First-principles data

Compound  Space group  Case  Theory  Remark  Electron effective mass [electron masses]
triclinic MnS₂  #2  sheet, 2 layers thick  r²SCAN+D3(BJ)  doubtful  5.20
rhombohedral Hf₅GeN₈  #166  -  GLLB-SC  -  0.33
Mg2CdHgI8  Pm  -  PBE+D3(BJ)  -  0.37
Cs2CdHgCl6  Fm-3m  -  DFT (LDA)  -  0.19
monoclinic Be₂Br₃Cl  #8  -  rev-vdW-DF2  -  0.35
pyrite-type MgTe₂  -  -  GLLB-SC  -  0.53
monoclinic K₃NaAg₈S₆  #8  -  DFT (r2SCAN)  -  0.23
trigonal Al₂CS  #156  -  DFT-PBE  -  0.39